crystal & case & theory & remark & maximum potential energy along the trajectory relative to the perfect crystal [eV] \\
\hline
boron nitride & primary knock-on nitrogen atom, hexagonal BN structure, bonded to 3 B, 192-atom cell at 0 K, at r2SCAN+rVV10's lattice, kicked about 3° off [10-10], 57° from pointing at a bonded neighbour, on a line that passes 0.1 Å from the B atom 2.9 Å ahead, one trajectory after a recoil of 32.6 eV & PBEsol on r²SCAN geometries & not checked against measurements & 23.95 \\